Calculated properties

Cl on O's site in amorphous InGaZnO4 of low density (5.53 g/cm³), charge -1, as a chloride ion, with two electrons trapped near it, with Cl bonded to Zn at 2.35 Å, In at 2.57 Å, Zn at 2.76 Å, In at 2.93 Å | r2SCAN meta-GGA (remark: a learned potential made the glass; in a larger cell the conduction band may take its electrons) | maximum harmonic wavenumber ν̃_max of the defect atoms, host held fixed: 256 1/cm | Bader charge on that Cl atom: -0.69 e